DFT results

Within r²SCAN, Sn4Si3C (space group P3m1) is found to have a DOS near E_F (about ±0.2 eV) of 0.085 states/eV per atom.
TiCoCuIn (space group F-43m) was studied in OFR2, where its DOS near E_F (about ±0.2 eV) equals 0.936 states/eV per atom and its ⟨v_F⟩ equals 2.445 10⁵ m/s.
Within r²SCAN, Sc2Ir3Ga (space group R-3m) is found to have a DOS near E_F (about ±0.2 eV) of 0.613 states/eV per atom, a Drude plasma energy ħω_p averaged over directions of 4.098 eV, an ab-plane unscreened plasma frequency of 3.167 eV, an intraband plasma energy for polarisation parallel to the c axis of 5.506 eV, a bulk resistivity × MFP, directional mean of 13.12 10⁻¹⁶ Ω m² and a ρ_0λ within the basal plane of 18.59 10⁻¹⁶ Ω m².
TiTa2Nb5 (space group I4/mmm, #139) was studied in LDA, where its DOS near E_F (about ±0.2 eV) equals 1.610 states/eV per atom.
Within LDA (VWN), PtNiS4 (space group P2/m, #10) is found to have a DOS near E_F (about ±0.2 eV) of 0.336 states/eV per atom.
HgSbP (space group Cm, #8) (+1.6% uniaxial strain along [010]) was studied in r²SCAN+D3(BJ), where its DOS near E_F (about ±0.2 eV) equals 0.108 states/eV per atom, its strain energy E_s equals 1.188 meV/atom and its uniaxial normal stress (compression negative) equals 0.761 GPa.
Within r²SCAN, V6AlGe (space group Amm2, #38) is found to have a DOS near E_F (about ±0.2 eV) of 0.698 states/eV per atom.
Ti3RuAg4 (space group P4/mmm, #123) was studied in r²SCAN, where its DOS near E_F (about ±0.2 eV) equals 0.669 states/eV per atom and its largest on-site spin moment equals 0.890 μ_B.
Within LAK, VMnGa (space group I4mm, #107) (-0.75% uniaxial strain along [001]) is found to have a DOS near E_F (about ±0.2 eV) of 0.915 states/eV per atom, a ⟨v_F⟩ of 2.563 10⁵ m/s, a strain energy E_s of 0.503 meV/atom and a uniaxial normal stress (compression negative) of -1.334 GPa.
Within BLYP, TaPt3 (space group Pm-3m, #221) is found to have a DOS near E_F (about ±0.2 eV) of 1.467 states/eV per atom and a ⟨v_F⟩ of 2.277 10⁵ m/s.
body-centered tetragonal elemental tin (space group I4/mmm, #139) was studied in rSCAN, where its DOS near E_F (about ±0.2 eV) equals 0.524 states/eV per atom and its ⟨v_F⟩ equals 15.52 10⁵ m/s.
Within vdW-DF-cx, HfAlC2 (space group P4/mmm) (-2.4% uniaxial strain along [001]) is found to have a DOS near E_F (about ±0.2 eV) of 0.588 states/eV per atom, a ⟨v_F⟩ of 4.490 10⁵ m/s, a strain energy E_s of 6.886 meV/atom and a uniaxial normal stress (compression negative) of -8.368 GPa.
Within r²SCAN-L, Nb3Ni2 (space group I4/mmm, #139) (on the lattice of Nb3Pd2) is found to have a DOS near E_F (about ±0.2 eV) of 1.059 states/eV per atom.
Ba2Ag (space group P-3m1, #164) was studied in r²SCAN, where its DOS near E_F (about ±0.2 eV) equals 0.999 states/eV per atom, its ⟨v_F⟩ equals 3.762 10⁵ m/s, its Drude plasma energy ħω_p averaged over directions equals 2.911 eV, its ab-plane unscreened plasma frequency equals 2.801 eV, its intraband plasma energy for polarisation parallel to the c axis equals 3.119 eV and its bulk resistivity × MFP, directional mean equals 24.33 10⁻¹⁶ Ω m².
Within WC, ZrGaSi (space group P-6m2, #187) is found to have a DOS near E_F (about ±0.2 eV) of 0.633 states/eV per atom and a ⟨v_F⟩ of 5.816 10⁵ m/s.
Within LDA, VFeCoGa (space group F-43m, #216) (-1.6% biaxial strain in the (001) plane) is found to have a DOS near E_F (about ±0.2 eV) of 1.094 states/eV per atom, a ⟨v_F⟩ of 1.417 10⁵ m/s, an electron spin polarization in an energy window around E_F of 38.82 % and a largest on-site spin moment of 0.410 μ_B.
Within LDA+SOC, ordered Sn0.3Ge0.3Si0.4 (space group R3m, #160) is found to have a DOS near E_F (about ±0.2 eV) of 0.068 states/eV per atom.
Within LDA, Rh4Zn3Al (space group I4/mmm, #139) is found to have a DOS near E_F (about ±0.2 eV) of 0.401 states/eV per atom.
Within MS2, HfRu3B (space group Pm-3m, #221) is found to have a DOS near E_F (about ±0.2 eV) of 0.364 states/eV per atom.
MgRuZn (space group Imma, #74) was studied in SCAN+rVV10, where its DOS near E_F (about ±0.2 eV) equals 0.434 states/eV per atom.
Within GGA-PBEsol, LaAu2Ga2 (space group I4/mmm, #139) is found to have a DOS near E_F (about ±0.2 eV) of 0.541 states/eV per atom, a shear modulus (VRH average) of 29.88 GPa, a Young's modulus (Voigt–Reuss–Hill average) of 81.60 GPa, an elastic stiffness coefficient c11 of 145.7 GPa, an elastic stiffness coefficient c12 of 57.14 GPa and an elastic stiffness coefficient c13 of 92.83 GPa.
Within LDA+SOC, IrPdO4 (space group Cmmm, #65) (+2.25% biaxial strain in the (001) plane) is found to have a DOS near E_F (about ±0.2 eV) of 0.817 states/eV per atom and a largest on-site spin moment of 0.000 μ_B.
W2Ru3Ag3 (space group Amm2) (on the lattice of W2Ru3Ir3) was studied in r²SCAN+SOC, where its DOS near E_F (about ±0.2 eV) equals 0.587 states/eV per atom.
Within HSE, TaMo4CN4 (space group P3m1, #156) is found to have a DOS near E_F (about ±0.2 eV) of 0.330 states/eV per atom.